BiAuCs2 in Cmcm by LDA -> formation energy per atom -0.50 eV per atom
Al5CuNbTi in P4/mmm by r2SCAN -> calculated E_g 0.00 eV
ordered MgS0.2Te0.8 in I-4m2 by PET-OMAD-S (machine-learned potential) -> bulk elastic modulus 38 GPa
BiLu2SbO8 in C2 by r²SCAN+D3(BJ)-ATM -> mean atomic volume 12.3 Å³/atom
Si5C in I-4m2, at a pressure of 10 GPa by PBEsol+D3(BJ) -> average DOS within approximately ±0.2 eV of the Fermi level 0.072 states/eV per atom
N2S3O in Cc, at a pressure of 8 GPa by HSE06+D3(BJ) -> lowest q = 0 optical phonon frequency ν_opt (minus sign if imaginary) 94.46 cm^-1
RhPt5 in C2/m, +1.2% uniaxial strain along [100] by SevenNet-0 (machine-learned potential) -> energy difference ΔE with respect to the unstrained lattice 0.567 meV per atom, tension-positive uniaxial stress 1.018 GPa
HfZrCoNi in Amm2 by r²SCAN+rVV10 -> formation energy per atom -0.36 eV per atom